We ran GGA-PBEsol on W₂MoSi₆(001) surface (space group C222) (13.2 Å film) and found that its workfunction is 4.33 eV.
We ran r²SCAN on Sn₂Ge₄Se₃Te₃(010) surface (space group Cm) (12.5 Å film) and found that its calculated electronic band gap is 0.63 eV.
We ran GGA-PBE on Nb at the W position (NbW) in a sheet of WTe₂ (1 in 12) and found that its workfunction is 4.80 eV.
When a sheet of GeBrI (space group P3m1) (3 layers) is calculated with r²SCAN (remark: doubtful), the ionization potential (IP) is 5.30 eV.
We ran GGA-PBEsol on Cu₂AlSn (space group P6̄m2) (remark: doubtful) and found that its electronic density of states near the Fermi level (within about 0.4 eV) is 0.330 states/eV per atom.
We ran SevenNet-l3i5 (machine-learned potential) on Ta₂O₅(010) surface (space group Cmmm) (19.4 Å film) and found that its surface energy σ is 0.65 J/m².
We ran LDA on V substituting for Nb in HfNbS4 (space group P2/m) (1 in 4) (remark: doubtful) and found that its substitution energy is 0.67 eV.
When a neutral interstitial Cu atom (Cuᵢ) in Rb₂PtI₆ (space group Fm3̄m) (36-atom cell, from the pure elements) is calculated with MACE-MPA-0+D3(BJ) (machine-learned potential), the formation energy E_f is 0.60 eV.
When a two-dimensional (2D) nanosheet of SnGeSe₂ (space group Pmc2₁) (2 layers) is calculated with PBE0@PBE, the calculated lowest direct bandgap is 1.864 eV.
We ran GGA-PBEsol on TiZrSnSiO₈ (space group P1̄) (remark: doubtful) and found that its electron band mass is 1.89 m_e.
When a neutral Ni vacancy defect (VNi) in CoNiSi₄ (space group P4/mmm) (24-atom cell) is calculated with GGA-PBE, the electronic density of states near the Fermi level (within about 0.4 eV) is 0.250 states/eV per atom.
We ran SevenNet-l3i5 (machine-learned potential) on Au substituting for Rh in RhPt2 (space group P-3m1) (under +1.5% of biaxial strain in the (0001) plane ({111} on the underlying cubic axes), 1 in 9) and found that its substitution energy is 0.28 eV.
When Rb₂SiF₆ (space group Fm3̄m) is calculated with GGA-PBEsol, the calculated electronic band gap is 7.31 eV.
We ran r²SCAN on Na substituting for Mg in MgHgTe2 (space group R3m) (1 in 7) and found that its a is 4.636 Å, its lattice constant c is 22.52 Å, its avg. dopant–NN distance (4 neighbors) is 2.967 Å and its lattice volume change on a per-atom basis is 0.934 %.
We ran WC on a sheet of BiSbSe3 and found that its EA is 5.12 eV.
We ran PW91 on a (001) film of Cu2Sb (about 12 Å thick, with As for the outermost Sb) and found that its electronic density of states near the Fermi level (within about 0.2 eV) is 0.441 states/eV per atom.